DFT (r2SCAN) predicts that a substitutional B impurity at the C site in α-titanium aluminium carbide 312 (8.33% B doping) has a density of states N(E) averaged over approximately EF ± 0.4 eV of 0.313 states/eV per atom. DFT (PBE) gives ordered W0.5Mo0.5Si2 in Cmmm, no. 65 a density of states N(E) averaged over approximately EF ± 0.4 eV of 0.132 states/eV per atom. LDA (VWN) predicts that Mg5Pb in R32 (remark: doubtful) has a density of states N(E) averaged over approximately EF ± 0.4 eV of 0.477 states/eV per atom. PW91 predicts that a substitutional F impurity at the O site (site 5 of 5) in WReO6 in Pmma, no. 51 (site fraction 1/24) (remark: doubtful) has a density of states N(E) averaged over approximately EF ± 0.4 eV of 0.152 states/eV per atom. DFT (r2SCAN) gives Bi substituting for Sn in a sheet of SnMgTiTe4 (1 in 4) a density of states N(E) averaged over approximately EF ± 0.4 eV of 0.454 states/eV per atom, a spin polarization P close to the Fermi level of 58.58 %, a total spin magnetic moment of the cell of 2.318 Bohr magnetons and a maximum local spin moment of 0.770 Bohr magnetons. DFT (PBEsol) gives Nb2CN in P-3m1, no. 164 a density of states N(E) averaged over approximately EF ± 0.4 eV of 0.388 states/eV per atom. rev-vdW-DF2 gives a neutral Sn-on-S antisite (site 2 of 3) in ordered SnS1.5Te0.5 in P3m1, no. 156 (supercell of 24 atoms) a density of states N(E) averaged over approximately EF ± 0.4 eV of 0.405 states/eV per atom. vdW-DF predicts that fcc iridium has a density of states N(E) averaged over approximately EF ± 0.4 eV of 0.877 states/eV per atom. DFT-LDA predicts that Ni2CuInSb in P3m1, no. 156 has a density of states N(E) averaged over approximately EF ± 0.4 eV of 0.395 states/eV per atom. DFT-LDA gives a substitutional N impurity at the O site in α-tin(II) oxide in P4/nmm, no. 129 (site fraction 1/16) a density of states N(E) averaged over approximately EF ± 0.4 eV of 0.098 states/eV per atom. rSCAN predicts that N substituting for O (site 1 of 4) in WRe2O9 in P4/mmm (11.1% N) (remark: doubtful) has a density of states N(E) averaged over approximately EF ± 0.4 eV of 0.161 states/eV per atom. AM05 predicts that a substitutional In impurity at the Al site in MoRu2Al in Fm-3m, no. 225 (site fraction 1/8) has a density of states N(E) averaged over approximately EF ± 0.4 eV of 0.775 states/eV per atom.